{"formula": "lead bromide (PbBr2)", "sg": "Pnma, No. 62", "case": "2D form, 2-layer slab", "xc": "LDA", "ionisation energy [eV]": 7.09}
{"formula": "(110) C11b Cr2Al surface", "case": "d_slab = 4.1 Å", "xc": "LDA", "remark": "doubtful", "electronic density of states near the Fermi level (within about 0.2 eV) [states/eV per atom]": 0.997}
{"formula": "K2La2Zr3SnO12", "sg": "I4mm", "xc": "PBE", "highest phonon frequency at q = 0 for the cell used in the calculation [cm-1]": 800.8}
{"formula": "L10 NiPt", "sg": "P4/mmm", "case": "(110) surface, 11.5 Å film", "xc": "PBE", "work function φ [eV]": 5.27}
{"formula": "orthorhombic CaCl2", "sg": "Pnnm", "case": "(010) surface, 16.2 Å film", "xc": "HSE06@PBE", "electron affinity χ [eV]": 1.98}
{"formula": "(0001) hexagonal germanium dioxide surface", "case": "d_slab = 7.6 Å", "measured": "bulk GeO2 (hexagonal, quartz type, P3121): band gap 6.6 eV", "xc": "HSE06@PBE", "calculated minimum direct band gap [eV]": 4.597}
{"formula": "Mg5ZnO6", "sg": "C2/m", "case": "F substituting for O (next to 4 Mg and 2 Zn), 1 in 12", "xc": "vdW-DF2", "remark": "doubtful", "total magnetization of the cell [Bohr magnetons]": 0.122, "largest on-site spin moment [Bohr magnetons]": 0.021}
{"formula": "Hf3 S5 Se1", "sg": "Cm, No. 8", "case": "2D form, 2-layer slab", "xc": "r2SCAN+D3(BJ)", "cleavage energy Ecl [J m-2]": 0.34}
{"formula": "(10-10) hcp aluminum surface", "sg": "P63/mmc, No. 194", "case": "d_slab = 14.8 Å", "measured": "Al (Fm-3m): mean surface energy 0.98 J/m² (solid-vapor surface)", "xc": "PBE", "remark": "doubtful: it includes the strain energy of another functional's geometry", "surface energy γ [J m-2]": 0.83}
{"formula": "(11-20) Al2 As3 Ga2 Sb1 surface", "sg": "R3m, No. 160", "case": "d_slab = 4.1 Å", "xc": "PBEsol", "surface energy γ [J m-2]": 0.56}
{"formula": "Nb1 O5 Ta1", "sg": "Pm, No. 6", "case": "neutral oxygen monovacancy (next to 2 Ta), 28-atom cell, chemical potentials of the pure elements", "xc": "r2SCAN", "defect formation energy [eV]": 5.68}
{"formula": "(010) C2 Mo1 S2 W1 surface", "sg": "Cm, No. 8", "case": "d_slab = 3.7 Å", "xc": "LDA", "average distance from each atom to its closest neighbor [Å]": 1.877, "height difference between the highest and lowest nuclei in the film [Å]": 4.055, "shortest interatomic distance [Å]": 1.376}
{"formula": "BaPd2As2", "sg": "P4/mmm", "xc": "PBEsol", "electronic density of states near the Fermi level (within about 0.4 eV) [states/eV per atom]": 0.506}
{"formula": "MgSnAs2", "sg": "R3m", "case": "(11-20) surface, 8.7 Å film", "xc": "RPBE", "ionisation energy [eV]": 4.90}
{"formula": "Li1 P1 Se3 Te1 Zn1", "sg": "P1, No. 1", "xc": "PBEsol", "mass per unit volume [g/cm^3]": 4.329, "average distance from each atom to its closest neighbor [Å]": 2.334, "unit-cell parameter a [Å]": 6.055, "b-axis length [Å]": 6.297, "c [Å]": 6.326, "average bond length from Te to its 3 closest atoms [Å]": 2.614}
{"formula": "O4 Ta1 W1", "sg": "Cmmm, No. 65", "case": "neutral tungsten-on-tantalum antisite defect, 24-atom supercell", "xc": "LAK", "electronic density of states near the Fermi level (within about 0.4 eV) [states/eV per atom]": 0.277}